First-principles data

1. (V_O + 2H) defect near the interface of HfO2 with the GaN(0001) substrate, 0.8 Å into the amorphous HfO2 from interface 1, the Ga face, (0001), of GaN against HfO2: DFT (r2SCAN) (remark: one site in one model; includes a wider rearrangement of the stack; the same calculation in HSE06 missed its lab check) defect transition level (+2/0) above E_V of GaN 2.05 eV